Relaxed structures from a DFT study of S on C's site at the Si core of the Frank partial of vacancy type in SiC (P63mc)

They can include metastable forms and reference structures, such as a clean host or a free molecule. Learned potentials proposed many of the starting structures, and made any amorphous part.

The defect in the dipole's cell (C359SSi360, charge +1, net moment 1 μB), relaxed in r2SCAN:
720
Lattice="15.9459 -19.0004 0.0069 16.0182 19.0004 0.1043 0 0 12.3107" pbc="T T T"
Si 19.47 -8.437 0.047
C 14.193 -6.49 0.047
C 21.251 -8.996 0.051
Si 24.798 -8.043 0.067
C 19.475 -6.549 0.065
Si 15.977 -5.931 0.062
Si 21.227 -5.875 0.068
C 16.025 -4.061 0.092
C 21.238 -4.007 0.082
C 10.708 -3.708 0.063
Si 17.785 -3.439 0.093
Si 12.546 -3.336 0.095
C 17.861 -1.566 0.119
Si 16.12 -0.934 0.136
Si 21.312 -0.914 0.109
C 8.989 2.865 0.116
C 14.286 3.411 0.148
C 19.476 3.425 0.127
Si 10.732 3.746 0.147
Si 21.228 3.999 0.121
Si 16.022 4.059 0.133
C 10.688 5.606 0.111
Si 7.12 5.747 0.066
C 16.006 5.932 0.111
C 21.27 5.856 0.098
Si 12.456 6.375 0.112
Si 17.765 6.574 0.103
C 7.128 7.655 0.065
C 12.468 8.255 0.094
C 17.767 8.466 0.086
Si 10.66 8.68 0.086
Si 15.991 9.078 0.087
C 10.663 10.565 0.069
C 12.689 -1.511 0.172
Si 10.978 -0.869 0.225
C 16.107 0.93 0.156
C 21.216 0.915 0.194
Si 14.375 1.551 0.185
Si 19.491 1.555 0.163
C 11.041 0.919 0.282
Si 9.222 1.024 0.392
Si 6.361 0.231 1.224
C 7.999 -3.318 1.408
Si 4.464 -2.305 1.424
C 4.5 -0.356 1.352
Si 0.815 0.326 1.441
C 16.795 -16.751 1.481
C 18.623 -14.199 1.524
C 13.241 -14.034 1.513
Si 15.042 -13.483 1.521
Si 20.412 -13.517 1.55
C 15.044 -11.569 1.546
C 9.729 -11.106 1.525
Si 13.286 -10.824 1.541
C 7.945 -8.388 1.506
Si 11.513 -8.148 1.541
C 6.166 -5.674 1.48
Si 7.971 -5.224 1.465
C 2.634 -2.902 1.454
S 25.272 0.502 1.512
C 6.353 2.286 1.481
Si 2.677 2.881 1.476
C 20.403 -11.587 1.575
Si 18.609 -10.996 1.563
C 18.597 -9.097 1.58
C 13.265 -8.933 1.556
C 23.924 -8.746 1.603
Si 16.828 -8.458 1.576
Si 22.116 -8.309 1.595
C 16.84 -6.569 1.598
C 22.112 -6.439 1.607
C 11.518 -6.267 1.557
Si 18.603 -5.94 1.607
Si 13.336 -5.833 1.588
Si 23.858 -5.718 1.606
C 18.637 -4.066 1.629
C 13.395 -3.984 1.63
C 23.828 -3.888 1.609
Si 15.177 -3.418 1.637
Si 20.382 -3.411 1.628
Si 9.817 -3.011 1.605
Si 25.508 -3.001 1.606
C 29.124 -2.937 1.588
Si 24.059 -1.282 1.604
C 30.92 -0.304 1.565
Si 27.487 0.551 1.563
C 27.392 2.515 1.593
Si 29.221 3.045 1.596
Si 8.04 3.308 1.63
Si 23.858 3.782 1.607
C 8.031 5.22 1.617
C 23.929 5.632 1.608
C 18.635 5.936 1.644
Si 25.75 5.995 1.617
Si 9.777 6.097 1.643
Si 15.123 6.537 1.648
Si 20.408 6.515 1.635
C 9.797 7.983 1.627
Si 7.982 8.373 1.606
C 15.123 8.424 1.63
C 20.416 8.394 1.62
Si 23.994 8.724 1.616
Si 13.329 8.94 1.629
Si 18.653 9.08 1.622
C 13.32 10.842 1.611
C 18.642 10.977 1.608
Si 11.512 11.295 1.607
Si 22.203 11.416 1.605
Si 16.86 11.633 1.607
C 11.498 13.216 1.598
C 16.845 13.555 1.592
Si 13.226 14.079 1.594
Si 18.643 14.173 1.583
Si 14.991 16.752 1.573
C 15.272 -1.554 1.678
C 20.47 -1.55 1.65
Si 13.545 -0.915 1.708
Si 18.706 -0.937 1.662
C 13.562 0.927 1.738
C 18.65 0.926 1.689
Si 16.926 1.564 1.694
C 11.676 3.322 1.697
C 16.882 3.441 1.674
C 22.074 3.354 1.657
Si 13.405 3.991 1.684
Si 18.625 4.062 1.664
C 13.37 5.843 1.655
C 9.949 -1.179 1.794
Si 11.823 1.508 1.796
Si 22.109 1.5 1.753
C 8.764 -0.069 2.041
C 7.285 -0.561 2.611
Si 7.183 -2.51 2.902
Si 3.579 0.307 2.925
C 14.06 -16.688 3.028
Si 15.894 -16.091 3.029
Si 8.847 -7.849 3.044
C 8.832 -5.95 3.022
Si 5.315 -4.947 3.012
C 5.349 -3.003 2.973
C 1.733 -0.324 2.97
C 3.594 2.239 3.006
Si 5.411 2.909 3.029
C 15.921 -14.17 3.056
Si 17.721 -13.553 3.068
Si 12.383 -13.298 3.057
C 17.719 -11.636 3.095
C 12.383 -11.388 3.076
Si 15.945 -10.968 3.091
Si 21.265 -10.886 3.122
Si 10.637 -10.57 3.066
C 15.935 -9.075 3.109
C 21.251 -8.997 3.13
C 10.599 -8.68 3.074
Si 14.177 -8.367 3.102
Si 19.47 -8.437 3.125
Si 24.798 -8.043 3.144
C 14.193 -6.49 3.125
C 19.475 -6.549 3.144
C 24.799 -6.167 3.143
Si 15.977 -5.931 3.14
Si 21.227 -5.875 3.149
Si 10.66 -5.572 3.095
Si 26.525 -5.275 3.145
C 10.708 -3.708 3.141
C 26.501 -3.331 3.143
Si 28.186 -2.351 3.129
C 28.136 -0.274 3.123
Si 30.028 0.361 3.123
C 5.387 4.872 3.081
Si 7.12 5.747 3.143
C 7.128 7.655 3.142
C 10.663 10.565 3.147
C 21.305 10.847 3.146
C 15.976 10.982 3.149
Si 14.177 11.549 3.148
Si 19.539 11.587 3.144
C 14.152 13.492 3.135
C 19.531 13.507 3.125
Si 15.935 14.185 3.129
C 15.913 16.116 3.113
Si 17.74 16.751 3.097
C 16.025 -4.06 3.171
C 21.237 -4.007 3.165
Si 17.786 -3.439 3.174
Si 12.546 -3.336 3.173
Si 22.966 -3.345 3.168
C 17.864 -1.565 3.204
C 23.105 -1.435 3.175
Si 16.122 -0.934 3.218
Si 21.303 -0.911 3.2
C 16.112 0.931 3.244
C 21.182 0.912 3.247
Si 19.478 1.554 3.227
C 8.988 2.865 3.194
C 24.689 3.109 3.155
Si 26.539 3.313 3.151
C 14.287 3.411 3.227
C 19.474 3.425 3.202
Si 10.732 3.746 3.225
Si 21.229 3.996 3.192
Si 16.023 4.059 3.213
C 26.603 5.235 3.151
C 10.688 5.606 3.189
C 16.007 5.932 3.19
C 21.27 5.854 3.172
Si 23.07 6.329 3.152
Si 12.456 6.375 3.19
Si 17.766 6.574 3.182
C 23.076 8.202 3.153
C 12.468 8.255 3.172
C 17.767 8.465 3.164
Si 10.66 8.68 3.164
Si 21.32 8.958 3.157
Si 15.991 9.078 3.165
C 12.688 -1.511 3.25
Si 10.978 -0.869 3.303
Si 14.378 1.551 3.268
C 11.041 0.919 3.361
Si 24.217 1.35 3.362
Si 9.221 1.024 3.47
Si 6.361 0.231 4.303
C 4.499 -0.357 4.43
Si 7.971 -5.223 4.542
C 7.999 -3.318 4.485
C 2.634 -2.902 4.532
Si 4.463 -2.305 4.502
Si 0.815 0.325 4.524
C 16.795 -16.751 4.561
C 18.623 -14.199 4.602
C 13.237 -14.039 4.591
Si 15.038 -13.486 4.6
Si 20.411 -13.517 4.628
C 15.043 -11.57 4.624
C 9.732 -11.1 4.602
Si 18.609 -10.996 4.641
Si 13.287 -10.823 4.619
C 13.265 -8.933 4.634
C 7.945 -8.387 4.583
Si 11.513 -8.148 4.619
C 11.517 -6.267 4.634
C 6.166 -5.674 4.558
C 25.303 0.44 4.612
Si 27.224 0.535 4.642
C 6.353 2.286 4.559
Si 2.676 2.88 4.555
C 20.403 -11.588 4.653
C 18.597 -9.097 4.658
C 23.925 -8.746 4.681
Si 16.828 -8.458 4.654
Si 22.117 -8.309 4.674
C 16.84 -6.569 4.677
C 22.116 -6.439 4.685
Si 18.604 -5.939 4.686
Si 13.336 -5.833 4.666
Si 23.865 -5.72 4.686
C 18.639 -4.066 4.709
C 13.394 -3.984 4.708
C 23.845 -3.897 4.69
Si 15.177 -3.419 4.715
Si 20.384 -3.407 4.713
Si 9.817 -3.011 4.683
Si 25.498 -2.98 4.683
C 29.123 -2.938 4.669
C 20.474 -1.546 4.741
Si 24.223 -1.11 4.681
Si 18.715 -0.935 4.747
C 30.927 -0.307 4.652
Si 22.133 1.52 4.741
C 27.377 2.517 4.673
Si 29.202 3.03 4.677
Si 8.039 3.308 4.708
C 22.078 3.373 4.729
Si 23.861 3.825 4.697
Si 18.631 4.059 4.743
C 8.031 5.219 4.694
C 23.93 5.659 4.695
C 13.37 5.843 4.732
C 18.637 5.934 4.723
Si 25.754 6.004 4.693
Si 9.777 6.097 4.72
Si 15.122 6.538 4.726
Si 20.411 6.511 4.713
C 9.797 7.982 4.705
Si 7.983 8.373 4.684
C 15.123 8.424 4.708
C 20.417 8.393 4.698
Si 23.994 8.725 4.693
Si 13.329 8.94 4.707
Si 18.654 9.079 4.7
C 13.32 10.842 4.689
C 18.643 10.977 4.686
Si 11.512 11.296 4.685
Si 22.203 11.417 4.682
Si 16.86 11.633 4.685
C 11.498 13.215 4.677
C 16.845 13.555 4.67
Si 13.225 14.081 4.673
Si 18.643 14.173 4.661
Si 14.99 16.751 4.653
C 15.271 -1.554 4.756
Si 13.544 -0.915 4.787
C 13.561 0.927 4.818
C 18.678 0.929 4.78
Si 16.943 1.564 4.781
C 11.676 3.322 4.775
C 16.887 3.44 4.754
Si 13.405 3.991 4.762
C 9.949 -1.179 4.871
Si 11.823 1.507 4.874
C 8.764 -0.069 5.119
C 7.285 -0.561 5.689
Si 7.183 -2.51 5.98
C 1.733 -0.325 6.049
Si 3.578 0.306 6.004
C 14.053 -16.692 6.104
Si 15.886 -16.095 6.105
C 15.919 -14.172 6.133
Si 17.719 -13.555 6.145
Si 12.386 -13.298 6.134
Si 10.638 -10.568 6.144
Si 8.847 -7.848 6.122
C 8.832 -5.95 6.099
Si 5.315 -4.947 6.089
C 5.349 -3.003 6.051
Si 24.578 1.249 6.144
C 3.594 2.238 6.084
Si 5.41 2.909 6.107
C 17.719 -11.637 6.173
C 12.383 -11.387 6.154
Si 15.944 -10.969 6.168
Si 21.265 -10.886 6.2
C 15.935 -9.074 6.186
C 21.252 -8.997 6.207
C 10.6 -8.679 6.152
Si 14.177 -8.367 6.179
Si 19.472 -8.436 6.203
Si 24.799 -8.044 6.223
C 14.193 -6.49 6.203
C 19.479 -6.547 6.221
C 24.802 -6.171 6.223
Si 15.978 -5.931 6.218
Si 21.232 -5.869 6.226
Si 10.66 -5.572 6.172
Si 26.523 -5.271 6.222
C 16.025 -4.061 6.249
C 21.251 -4 6.241
C 10.707 -3.708 6.218
Si 22.989 -3.324 6.229
C 26.497 -3.334 6.218
Si 28.172 -2.337 6.204
C 23.158 -1.424 6.221
C 28.097 -0.272 6.175
Si 29.988 0.356 6.187
C 24.694 3.088 6.215
Si 26.554 3.326 6.219
C 5.386 4.872 6.159
C 26.601 5.245 6.23
Si 7.12 5.747 6.221
Si 23.069 6.341 6.234
C 7.128 7.655 6.22
C 23.075 8.211 6.233
C 12.468 8.254 6.249
C 17.767 8.465 6.242
Si 10.66 8.68 6.241
Si 21.319 8.961 6.234
Si 15.991 9.079 6.243
C 10.664 10.563 6.224
C 21.304 10.849 6.223
C 15.975 10.982 6.227
Si 14.177 11.55 6.226
Si 19.539 11.588 6.221
C 14.151 13.493 6.213
C 19.53 13.507 6.203
Si 15.935 14.185 6.207
C 15.912 16.116 6.192
Si 17.738 16.75 6.175
Si 17.786 -3.438 6.252
Si 12.546 -3.337 6.25
C 17.863 -1.566 6.281
C 12.687 -1.511 6.328
Si 16.123 -0.935 6.296
Si 21.359 -0.91 6.27
C 16.115 0.929 6.32
C 21.314 0.924 6.328
Si 14.381 1.551 6.345
Si 19.548 1.554 6.308
C 8.988 2.865 6.272
C 14.288 3.411 6.305
C 19.488 3.424 6.282
Si 10.731 3.746 6.302
Si 21.241 3.992 6.274
Si 16.025 4.059 6.29
C 10.688 5.606 6.267
C 16.007 5.932 6.267
C 21.274 5.853 6.253
Si 12.456 6.375 6.268
Si 17.766 6.574 6.259
Si 10.977 -0.869 6.381
C 11.04 0.919 6.439
Si 9.221 1.024 6.548
Si 6.361 0.23 7.38
C 4.5 -0.357 7.508
C 16.791 -16.753 7.637
C 6.166 -5.673 7.636
Si 7.971 -5.223 7.62
C 7.999 -3.318 7.563
C 2.634 -2.902 7.61
Si 4.463 -2.305 7.58
Si 0.805 0.325 7.598
C 25.34 0.428 7.649
C 6.353 2.286 7.636
Si 2.674 2.879 7.632
C 18.622 -14.2 7.68
C 13.238 -14.038 7.669
Si 15.038 -13.486 7.676
Si 20.411 -13.518 7.705
C 15.043 -11.57 7.702
C 20.403 -11.588 7.73
C 9.731 -11.097 7.68
Si 18.609 -10.996 7.718
Si 13.287 -10.823 7.696
C 18.598 -9.096 7.735
C 13.264 -8.932 7.712
Si 16.829 -8.457 7.731
C 7.946 -8.384 7.661
Si 11.513 -8.147 7.697
C 11.517 -6.266 7.712
Si 13.336 -5.833 7.743
C 29.117 -2.935 7.745
Si 24.235 -1.108 7.74
C 30.91 -0.307 7.723
Si 27.239 0.522 7.71
C 27.378 2.52 7.748
C 16.845 13.555 7.747
Si 13.222 14.085 7.749
Si 18.643 14.173 7.738
Si 14.983 16.753 7.729
C 23.925 -8.747 7.759
Si 22.118 -8.308 7.751
C 16.842 -6.568 7.754
C 22.117 -6.438 7.762
Si 18.607 -5.937 7.762
Si 23.865 -5.717 7.761
C 18.644 -4.063 7.784
C 13.394 -3.984 7.785
C 23.846 -3.895 7.764
Si 15.176 -3.419 7.792
Si 20.392 -3.403 7.783
Si 9.817 -3.011 7.761
Si 25.499 -2.981 7.761
C 15.27 -1.555 7.833
C 20.49 -1.539 7.805
Si 18.726 -0.937 7.816
C 18.7 0.928 7.842
Si 16.955 1.563 7.848
Si 29.201 3.03 7.751
Si 8.039 3.308 7.785
C 16.89 3.44 7.829
C 22.091 3.361 7.815
Si 23.872 3.81 7.76
Si 13.405 3.991 7.839
Si 18.633 4.058 7.817
C 8.03 5.22 7.772
C 23.932 5.652 7.762
C 13.37 5.842 7.81
C 18.637 5.934 7.799
Si 25.754 6.008 7.772
Si 9.777 6.097 7.798
Si 15.122 6.538 7.803
Si 20.41 6.514 7.788
C 9.797 7.982 7.782
Si 7.983 8.373 7.761
C 15.123 8.424 7.785
C 20.416 8.395 7.775
Si 23.994 8.73 7.771
Si 13.329 8.94 7.784
Si 18.654 9.08 7.777
C 13.32 10.842 7.767
C 18.642 10.978 7.763
Si 11.512 11.296 7.762
Si 22.202 11.418 7.76
Si 16.86 11.633 7.762
C 11.498 13.216 7.754
C 9.948 -1.179 7.949
Si 13.543 -0.915 7.864
C 13.561 0.926 7.893
Si 22.192 1.512 7.92
C 11.676 3.322 7.852
Si 11.823 1.508 7.951
C 8.763 -0.07 8.197
C 7.284 -0.561 8.766
C 5.349 -3.003 9.128
Si 7.183 -2.511 9.058
C 1.732 -0.325 9.122
Si 3.578 0.306 9.08
Si 24.484 1.269 9.065
C 14.051 -16.692 9.181
Si 15.886 -16.096 9.182
C 15.918 -14.172 9.211
Si 17.718 -13.555 9.222
Si 12.386 -13.296 9.211
C 12.384 -11.385 9.231
Si 15.944 -10.969 9.245
Si 10.638 -10.568 9.222
C 10.6 -8.679 9.23
Si 8.847 -7.847 9.2
C 8.832 -5.95 9.178
Si 5.315 -4.947 9.167
C 3.594 2.238 9.161
Si 5.41 2.909 9.184
C 5.386 4.872 9.236
C 17.718 -11.637 9.251
Si 21.265 -10.886 9.277
C 15.935 -9.075 9.264
C 21.252 -8.996 9.284
Si 14.177 -8.367 9.257
Si 19.472 -8.436 9.28
Si 24.799 -8.044 9.299
C 14.193 -6.49 9.28
C 19.479 -6.547 9.299
C 24.802 -6.171 9.299
Si 15.978 -5.931 9.295
Si 21.232 -5.868 9.302
Si 10.66 -5.572 9.251
Si 26.523 -5.271 9.299
C 16.026 -4.06 9.325
C 21.249 -3.999 9.317
C 10.707 -3.708 9.296
Si 17.787 -3.438 9.326
Si 12.545 -3.337 9.328
Si 22.986 -3.322 9.297
C 26.497 -3.335 9.299
Si 28.17 -2.338 9.282
C 23.15 -1.421 9.29
Si 21.347 -0.913 9.349
C 28.089 -0.272 9.26
Si 29.986 0.356 9.263
C 8.988 2.865 9.349
C 24.698 3.096 9.28
Si 26.548 3.328 9.288
Si 21.234 3.999 9.343
C 26.603 5.247 9.307
C 10.688 5.606 9.344
Si 7.12 5.747 9.299
C 16.007 5.932 9.344
C 21.272 5.857 9.327
Si 23.069 6.341 9.302
Si 12.456 6.375 9.345
Si 17.766 6.574 9.335
C 7.128 7.655 9.298
C 23.076 8.21 9.308
C 12.468 8.254 9.327
C 17.768 8.465 9.319
Si 10.66 8.68 9.319
Si 21.319 8.961 9.311
Si 15.991 9.079 9.32
C 10.664 10.564 9.302
C 21.304 10.849 9.301
C 15.975 10.982 9.305
Si 14.177 11.55 9.302
Si 19.539 11.588 9.299
C 14.151 13.493 9.289
C 19.531 13.507 9.281
Si 15.935 14.185 9.283
C 15.911 16.115 9.267
Si 17.738 16.75 9.251
C 17.865 -1.564 9.351
C 12.687 -1.511 9.405
Si 16.124 -0.935 9.368
C 16.119 0.93 9.389
C 21.26 0.919 9.425
Si 14.382 1.551 9.417
Si 19.521 1.554 9.39
C 14.289 3.411 9.381
C 19.482 3.425 9.358
Si 10.731 3.747 9.38
Si 16.025 4.058 9.366
Si 10.977 -0.869 9.458
C 11.039 0.919 9.515
Si 9.221 1.024 9.625
Si 6.361 0.23 10.457
C 7.999 -3.318 10.641
C 4.5 -0.357 10.585
C 16.794 -16.752 10.713
C 13.236 -14.039 10.746
C 7.945 -8.387 10.739
C 6.166 -5.674 10.713
Si 7.971 -5.223 10.698
C 2.634 -2.902 10.687
Si 4.463 -2.305 10.657
Si 0.814 0.325 10.671
C 25.264 0.452 10.666
C 6.353 2.286 10.714
Si 2.676 2.88 10.708
C 18.623 -14.199 10.757
Si 15.037 -13.487 10.754
Si 20.411 -13.517 10.782
C 15.043 -11.571 10.779
C 20.403 -11.588 10.808
C 9.732 -11.1 10.759
Si 18.609 -10.996 10.795
Si 13.286 -10.823 10.774
C 18.597 -9.097 10.812
C 13.265 -8.933 10.79
C 23.924 -8.746 10.837
Si 16.828 -8.458 10.809
Si 22.117 -8.308 10.828
Si 11.513 -8.148 10.775
C 16.84 -6.569 10.831
C 22.116 -6.438 10.84
C 11.517 -6.267 10.79
Si 18.604 -5.939 10.839
Si 13.336 -5.833 10.821
Si 23.864 -5.719 10.836
C 23.844 -3.895 10.836
Si 9.817 -3.011 10.839
Si 25.498 -2.981 10.837
C 29.121 -2.937 10.82
Si 24.219 -1.114 10.801
C 30.924 -0.307 10.791
Si 27.205 0.543 10.768
C 27.372 2.518 10.821
Si 29.2 3.029 10.826
Si 23.858 3.828 10.814
C 8.031 5.219 10.85
C 23.929 5.66 10.835
Si 25.755 6.005 10.848
Si 7.983 8.373 10.839
Si 23.993 8.725 10.85
C 13.32 10.842 10.844
C 18.642 10.977 10.841
Si 11.512 11.296 10.839
Si 22.203 11.417 10.838
Si 16.86 11.633 10.84
C 11.498 13.215 10.832
C 16.845 13.555 10.824
Si 13.224 14.082 10.826
Si 18.643 14.173 10.816
Si 14.989 16.751 10.805
C 18.638 -4.066 10.86
C 13.394 -3.984 10.862
Si 15.177 -3.418 10.869
Si 20.383 -3.408 10.856
C 15.271 -1.554 10.908
C 20.473 -1.547 10.878
Si 13.544 -0.915 10.94
Si 18.713 -0.936 10.892
C 18.675 0.929 10.923
Si 16.94 1.564 10.926
Si 8.04 3.308 10.863
C 11.676 3.322 10.929
C 16.886 3.441 10.906
C 22.072 3.379 10.89
Si 13.405 3.991 10.916
Si 18.629 4.06 10.896
C 13.37 5.843 10.887
C 18.637 5.934 10.876
Si 9.777 6.097 10.876
Si 15.122 6.538 10.88
Si 20.41 6.513 10.866
C 9.797 7.982 10.86
C 15.123 8.424 10.863
C 20.417 8.394 10.853
Si 13.329 8.94 10.862
Si 18.654 9.079 10.855
C 9.949 -1.179 11.027
C 13.561 0.927 10.967
Si 11.823 1.508 11.027
Si 22.079 1.535 10.997
C 8.764 -0.069 11.274
C 7.285 -0.561 11.844
Si 24.293 1.363 11.931
Si 7.183 -2.51 12.135
Si 5.315 -4.947 12.245
C 5.349 -3.003 12.206
C 1.733 -0.324 12.201
Si 3.579 0.307 12.158
C 3.594 2.238 12.238
C 14.058 -16.688 12.256
Si 15.893 -16.092 12.258
C 15.92 -14.17 12.288
Si 17.72 -13.553 12.3
Si 12.383 -13.299 12.288
C 17.719 -11.636 12.328
C 12.382 -11.389 12.309
Si 15.944 -10.969 12.322
Si 10.636 -10.57 12.301
C 15.935 -9.075 12.341
C 10.599 -8.68 12.308
Si 14.177 -8.367 12.335
Si 8.847 -7.849 12.278
C 8.832 -5.95 12.255
Si 10.66 -5.572 12.328
C 23.112 -1.434 12.346
C 28.122 -0.271 12.309
Si 30.022 0.361 12.324
Si 5.411 2.909 12.262
C 24.685 3.102 12.342
C 5.387 4.872 12.314
C 15.913 16.116 12.345
Si 17.74 16.75 12.329
Si 21.265 -10.886 12.355
C 24.798 -6.166 12.379
Si 26.524 -5.274 12.376
Si 22.968 -3.344 12.361
C 26.498 -3.33 12.374
Si 28.183 -2.349 12.357
Si 26.543 3.315 12.357
C 26.601 5.234 12.387
Si 23.07 6.331 12.388
C 23.076 8.203 12.388
Si 21.32 8.959 12.39
C 21.305 10.848 12.379
C 15.976 10.982 12.382
Si 14.177 11.549 12.38
Si 19.539 11.587 12.377
C 14.152 13.492 12.367
C 19.531 13.507 12.358
Si 15.935 14.185 12.361
